Calculated properties

- clean Cu(111) surface, surface Cu atom (bonded to 9 Cu, and to N of the adsorbate; 0.3 Å above the adsorbate-free surface's top heavy atom; one of 3 alike) beside intact adsorbed HfCp(NMe2)3, adsorbed at an areal density of 0.67/nm²: r2SCAN+rVV10 min. Cu-Cu bond distance 2.55 Å, largest bond length d(Cu–Cu) 2.74 Å, Cu–N bond length to the adsorbate 2.22 Å